clean α-Al₂O₃(0001) surface, surface Al atom (bonded to H and 3 O; 0.5 Å above the adsorbate-free surface's top heavy atom) beside reacted SiH3(NiPr2) (split into C6H16NSi (on Al and O) and H (on Al)), surface coverage 0.73 nm⁻²
functional: PBEsol ΔSCF on r2SCAN+rVV10 geometries
remark: its lab check passed, but had no case like this; its calibration, in a metal, may not carry over; other products may be lower
aluminum 2p3/2 ionisation energy referred to the adsorbate-free surface's vacuum level after calibration against a single measured line: 77.38 eV